First-principles data

Compound	Symmetry	Method	Result
AmRaO$_{3}$	R$\bar{3}$c, No. 167	r2SCAN	ΔH$_{f}$ -3.02 eV per atom
C8H2Cu2N12O	C2/c	r2SCAN+rVV10	magnetic moment per atom 0.08 Bohr magnetons per atom
VNi4Pt4	I4/mmm	r2SCAN	3d-projected electron count per V site in the occupied bands 3.8; occupied V 3d band center relative to the Fermi level -3.09 eV; 3d-projected electron count per Ni site in the occupied bands 8.8; occupied Ni 3d band center relative to the Fermi level -2.12 eV; 5d-projected electron count per Pt site in the occupied bands 9.0; occupied Pt 5d band center relative to the Fermi level -3.91 eV
Cu$_{4}$BaSbP$_{2}$	P4/mmm, No. 123	r2SCAN	wavelength of the reflectance dip 450 nm; R at the reflectance dip 27 %